DFT results

At the SevenNet-0 (machine-learned potential) level, orthorhombic YLu3Sc4In4O2 in Amm2, #38 shows a formation energy of -1.19 eV per atom.
According to DFT-PBEsol, inverse Heusler Fe2CoGe (remark: without LO-TO splitting) has a highest zone-center phonon frequency of 266 cm⁻¹.
At the DFT-r2SCAN level, Ga replacing Pt (next to 8 Al and 4 Pt) in tetragonal MnPt3Al2 in P4/mmm, #123 (1 in every 12 substituted) shows a substitution energy of 2.21 eV.
According to DFT-r2SCAN, cubic PbNbF6 in Fm-3m, #225 (remark: doubtful: a missing or small moment may come from starting with too little spin, or none) has a calculated band gap of 0.00 eV.
According to DFT-PBEsol, monoclinic Mg2Zr4In9Pb in Cm, #8 (dopants close together) has a density of states within about 0.4 eV of the Fermi level of 0.489 states/eV per atom and an interaction energy of the pair (negative for attraction) of -0.035 eV.
According to DFT-r2SCAN, the (110) tetragonal MgSc3Pd2 surface in P4/mmm, #123 (4.7 Å thin film) has a work function of 3.50 eV.
At the DFT-PBEsol level, the (010) monoclinic La6BiSe5 surface in C2/m, #12 (19.5 Å thin film) shows a density of states within about 0.2 eV of the Fermi level of 0.555 states/eV per atom.
According to DFT-r2SCAN, neutral Fe on the Ni site (next to 4 Fe and 8 Pt) in monoclinic Fe2Pt4Ni3 in C2/m, #12 (simulation box of 36 atoms) has a mean outward shift of the defect site's first shell of neighbours of 0.011 Å and a largest shift of a host atom of 0.030 Å.
At the PET-OMAD-S (machine-learned potential) level, tetragonal WRu2Ga in P4/mmm, #123 shows a lowest optical phonon at the zone centre (negative if imaginary) of 151.0 cm⁻¹.
At the DFT-HSE06 level, tetragonal ordered Ba0.5Ca0.5Te2 in P4/nbm, #125 shows a formation energy of -1.29 eV per atom.
At the HSE12 level, the (001) surface of ullmannite-type IrSbSe in P213 (6.2 Å film) shows an electron affinity of 4.22 eV.
At the SCAN+rVV10 level, tetragonal ordered Sr0.75Ca0.25Ag in P4/mmm, #123 shows a density of states within about 0.4 eV of the Fermi level of 0.674 states/eV per atom.
At the DFT-r2SCAN level, the (010) orthorhombic HfGeO4 surface in Cmmm, #65 (6.6 Å thin film) shows an electron affinity of 5.16 eV.
According to DFT-PBEsol, vanadium replacing Ti in LT-TiPtGe (1 in every 8 substituted) has a net spin moment of the cell of 0.982 μB and a largest spin moment on one atom of 1.061 μB.
According to DFT-HSE06, the (110) tetragonal RuIr4 surface in I4/m, #87 (8.5 Å thin film) has a work function of 5.12 eV.
At the DFT-r2SCAN level, As substituting for Sn in AuCu5Sn6 in R-3 (1 in 12) shows a lattice constant a of 7.213 Å, a lattice constant c of 15.28 Å, a mean distance from the doped site to its 6 nearest neighbours of 2.626 Å and a change in volume per atom of -1.088 %.
According to r2SCAN0, vanadium replacing Cr in tetragonal CrOF3 in P41, #76 (1 in every 8 substituted) (remark: doubtful: the cell isn't fully relaxed) has a calculated widest gap near the Fermi level of 5.215 eV, a calculated gap between filled and empty levels of 5.215 eV, a net spin moment of the cell of 7 μB and a largest spin moment on one atom of 1.171 μB.
According to DFT-r2SCAN, tetragonal ordered La2Cu4GeSb2.5P0.5 in I-42m, #121 has a density of states within about 0.4 eV of the Fermi level of 0.208 states/eV per atom and an energy of mixing from La2Cu4GeSb3 and La2Cu4GeP3 in the P-4m2 structure of -2.625 meV/atom.
At the DFT-PBEsol level, F replacing B in tetragonal Co2B in I4/mcm, #140 (1 in every 8 substituted) shows a density of states within about 0.4 eV of the Fermi level of 1.053 states/eV per atom, a spin polarisation near the Fermi level of -51.13 %, a net spin moment of the cell of 16.8 μB and a largest spin moment on one atom of 1.225 μB.
At the HISS level, Y3Rh2NiIn3 in P-62m shows a density of states within about 0.2 eV of the Fermi level of 0.435 states/eV per atom.
At the r2SCAN+D3(BJ) level, Sb substituting for Zn (site 1 of 5) in MgZn5SSe5 in Cm (1 in 15) (remark: doubtful: it includes the strain energy of another functional's geometry) shows a substitution energy of 3.23 eV.
At the optB88-vdW level, Ni replacing Cu in monoclinic Ba2Cu2Cd2S5 in C2/m, #12 (1 in every 6 substituted) shows a net spin moment of the cell of 1 μB and a largest spin moment on one atom of 0.685 μB.
According to DFT-HSE06, orthorhombic AgHg2AlS4 in Ama2, #40 has a hole mass (harmonic mean over directions) of 0.377 m_e.
According to DFT-r2SCAN, neutral interstitial Cu in trigonal Ag8Cu in P-3m1, #164 (36-atom host supercell, Ag-rich regime) has a formation energy of 1.01 eV.